Simulation summary

At the LDA level, O2 Pb1 Sn1 (P4mm) (remark: without LO-TO splitting) shows a top optical phonon of 449 cm⁻¹.